Simulation summary

1. MgCdZn2S4 (I-42m), temperature: 500: r²SCAN κL along c at 500 K (r2SCAN-BTE) 5.54 W/m-K